Compound	System	Functional	Remark	Length of the shortest aluminum–aluminum bond [Å]	Longest Al–Al bond [Å]	Surface–adsorbate Al–Co bond length [Å]
bare Al(111) surface	surface Al atom (bonded to 8 Al, and to Co of the adsorbate; 0.2 Å above the adsorbate-free surface's top heavy atom; one of 2 alike) beside the adsorbed product of the step CCTBA → CO* + C11H10Co2O5* (CCTBA dissociates at its Co-C bond), coverage 0.91 per nm²	r²SCAN+rVV10	the product may have lower forms	2.79	3.01	2.72